Simulation summary

sliding parallel H-MoTe₂ bilayer (initial stacking AbA BcB, final stacking AbA CaC), εxx = εyy = -4%, atomic planes listed from the bottom, A/B/C for anions and a/b/c for cations; optB86b-vdW (remark: not checked against measurements); cell parameter a (kept at the isolated-layer value, including the applied strain) 3.378 Å; shift in the vacuum electrostatic potential step, Δ(V_above − V_below) 68.0 mV; switchable 2D polarization (half the absolute change in out-of-plane dipole moment per unit area) 0.301 pC/m; 2D stiffness coefficient C11 of a single layer 123.8 N/m; 2D stiffness coefficient C12 of a single layer 24.7 N/m
monoclinic HfO2 (P21/c), Al on Hf's site next to N on O's site, charge +1, spin 1/2, on the O site with 3 Hf at a mean 2.08 Å, about C1 symmetry, nucleus: N with 1 O at 1.37 Å, 1 Al at 1.88 Å and 1 Hf at 2.14 Å, part of the defect and with the most spin; HSE (remark: this charge is never the stable one); l = 1 component of the spin population in the atom's PAW sphere 0.522 electrons
bare Ru(0001) surface, reaction AlMe3 → AlMe2* + Me* (AlMe3 = trimethylaluminium) at a full inhibitor layer of acetic acid (bound by AcOH → C2H3O2* + ½ H2; 7.6 per nm²), less one molecule per cell,, A = 1.57 nm² per cell; rev-vdW-DF2//r2SCAN+rVV10 (remark: not checked against measurements; the top may be a constrained point on the way into the layer); ΔE‡ relative to the separated reactants -0.14 eV
one Li atom on a free-standing octahedral (1T) HfS₂ monolayer missing one S atom from the upper face and a nearest S atom from the lower face; HSE06+rVV10 on r2SCAN+rVV10 geometries (remark: not checked against measurements); energy barrier for passing through the monolayer from the landing site 2.21 eV
monoclinic ZrO₂ (P2₁/c), mercury replacing zirconium (Hg_Zr), total magnetic moment 0 μB for q = 0 and 1 μB for q = -1, metastable configuration at q = -1; HSE (remark: one charge is never the lowest (negative U); such values missed their lab check); relaxation energy in charge state 0, from the equilibrium geometry of charge state -1 1.44 eV; Huang–Rhys factor on the q = 0 potential energy surface, starting from the q = -1 structure 85; effective phonon energy at charge 0, 0/-1 configuration coordinate 14 meV; relaxation energy in charge state -1, from the equilibrium geometry of charge state 0 1.22 eV; Huang–Rhys factor on the q = -1 potential energy surface, starting from the q = 0 structure 75; effective phonon energy at charge -1, 0/-1 configuration coordinate 13 meV
amorphous In-Ga-Zn oxide (In:Ga:Zn = 1:2:1), O atom (bonded to 1 In and 2 Ga; 3.64 Å from the defect) at interstitial H (charge -1; as a hydroxyl; nearest metals Ga at 2.3 Å, Zn at 2.3 Å, In at 2.6 Å, Ga at 2.8 Å and Ga at 3.0 Å); HSE06 on r2SCAN geometries (remark: such values missed their lab check; a learned potential made the glass; it may ionize in a larger cell; metals trap two of the electrons, and in HSE06 such forms are almost never as stable as charge +1); NQCC C_Q for ¹⁷O 4.06 MHz
gas-phase dissociative electron attachment e⁻ + Ga(vinyl) → Ga + C2H3⁻; B2GP-PLYP-D3(BJ)//ωB97X-D3(BJ) (remark: not checked against measurements); Eth (thermochemical, 0 K) 2.48 eV
interstitial H in amorphous In-Ga-Zn oxide (In:Ga:Zn = 3:1:1), 168-atom sample no. 2; r2SCAN + transition-state theory (remark: a learned potential made the glass; not checked against measurements); D(H⁺)/D(D⁺) at 100 °C 3.0; D(H⁺)/D(D⁺) at 200 °C 2.3; D(H⁺)/D(D⁺) at 300 °C 1.9; D(H⁺)/D(D⁺) at 400 °C 1.8
gas-phase reaction MoO2(tBu-amd)2 → MoO2(tBu-amd) + tBu-amd, tBu-amd: N,N'-di-tert-butylacetamidinato; ωB97M(2)//PBE0-D3(BJ) (remark: not checked against measurements); ΔH_diss(298 K) of the bond 279.2 kJ mol⁻¹
tetragonal (P42/nmc) ZrO₂ co-doped with 3.12 at.% Ca and 3.12 at.% Mo (cation basis), zero stress, one Zr₃₀CaMoO₆₄ special quasirandom structure (SQS); r2SCAN+rVV10; Q_Bader(Ca), mean 1.59 e; Q_Bader(Zr), mean 2.70 e; Q_Bader(Mo), mean 2.81 e; Q_Bader(O), mean -1.33 e
non-crystalline In–Ga–Zn oxide with [In]:[Ga]:[Zn] = 3:2:1, O atom (bonded to 2 In and 1 Ga; 3.08 Å from the defect) at an O vacancy holding two H (charge +2; as one H on metal and a hydroxyl; the missing O was bonded to 2 In, 1 Ga and 1 Zn; nearest metals Ga at 1.9 Å, Zn at 2.4 Å, In at 2.7 Å, In at 3.0 Å and In at 3.7 Å); LAK on r2SCAN geometries (remark: such values missed their lab check; a learned potential made the glass); NQCC C_Q for ¹⁷O 5.05 MHz
Al2 Cu1 (I4/mcm), zinc replacing copper (Zn_Cu); r2SCAN + defect scattering theory (remark: not checked against measurements); Δρ0,avg/c in the dilute limit 0.330 μΩ cm per at.%; dilute-limit defect resistivity per at.% for current along a 0.343 μΩ cm per at.%; specific residual resistivity along the c axis (dilute limit) 0.305 μΩ cm per at.%